Calculated properties

At the non-SCC DFTB (tight binding) level, alpha-quartz silica (-1.5% biaxial strain in the (0001) plane, other dimensions held) shows a lowest optical phonon at the zone centre (negative if imaginary) of 118.4 cm⁻¹.

At the HSE06 level, InAlPSb (Pmm2) (-1.5% biaxial strain in the (010) plane) shows a computed smallest direct gap of 0.714 eV.

At the HSE06 level, GaAl3As3Bi (R3m) shows a computed smallest direct gap of 0.163 eV.

According to MACE-MPA-0+D3(BJ) (machine-learned potential), Sr2ZrSnO6 (P4/m) (remark: without LO-TO splitting) has a highest zone-center phonon of 724 cm-1.

At the SCAN level, PbCaZr2O6 (P4/mmm) shows an electron effective mass of 0.70 m_e.

According to vdW-DF-cx, MoCo2Ge (Fm-3m) (remark: doubtful: it includes the strain energy of another functional's geometry) has a formation energy of 0.08 eV/atom.

Experimentally, CuInTe2 (chalcopyrite, I-42d) has a density of 6.1 g/cm³. At the PBEsol level, copper indium telluride (R3m) shows a lattice constant a of 4.347 Å, a lattice constant c of 21.51 Å, a density of 6.138 g/cm³, a mean distance to the nearest neighbour of 2.615 Å, a shortest distance from Te to its first shell of neighbours of 2.551 Å and a longest distance from Te to its first shell of neighbours of 2.851 Å.

According to PBE, WRh (P4/mmm) has a density of states within about 0.2 eV of the Fermi level of 0.490 states/eV per atom, a mean Fermi velocity of 7.303 10⁵ m/s, a shear modulus (Hill average) of 156.5 GPa, a Young's modulus (Hill average) of 398.9 GPa, an elastic constant C11 of 601.4 GPa and an elastic constant C12 of 95.96 GPa.

According to PBEsol, InGa2AlSe6 (R3) has a volume of 22.5 Å³/atom.

According to rev-vdW-DF2, Ge2Ti2Te5 (P-3m1) (-0.75% biaxial strain in the (11-20) plane) has a volume of 25.6 Å³/atom.

At the r2SCAN level, Na3As-type lithium phosphide (+2% biaxial strain in the (0001) plane) shows an energy relative to the unstrained cell of 4.318 meV/atom and a mean in-plane stress, positive in tension of 2.258 GPa.

At the GW (G₀W₀@PBE) level, SnSi3C4 (P3m1) (+3% biaxial strain in the (0001) plane) shows a computed smallest direct gap of 3.373 eV.

According to r2SCAN, VNb2TaO8 (P2/m) (remark: doubtful: it includes the strain energy of another functional's geometry) has a formation energy of -2.78 eV/atom.

According to PBEsol, AgAuS (Cmcm) (-0.75% biaxial strain in the (001) plane) has a volume of 19.8 Å³/atom.

According to PBEsol, LaBiScAlO6 (I-4) has a computed band gap of 2.33 eV.

At the PET-OMAD-S+D3(BJ) (machine-learned potential) level, WMoS2Se2 (Pm) shows a shear modulus (Hill average) of 49.99 GPa, a Young's modulus (Hill average) of 123.2 GPa and a Poisson's ratio (Hill average) of 0.233.